{"formula": "lone Ru adatom on an Pb-doped Ru(0001) surface (1/4 of top-layer sites substituted)", "xc": "PBEsol", "remark": "the adatom is metastable, as it's lower once it enters or rearranges the surface; the added element's arrangement is assumed", "distance to the nearest Ru atom (at its lowest site) [Å]": 2.35, "height above the clean surface's outermost atom (at its lowest site) [Å]": 0.71, "Bader charge (at its lowest site) [e]": -0.18, "magnitude of its Hirshfeld spin moment (at its lowest site) [μB]": 0.00}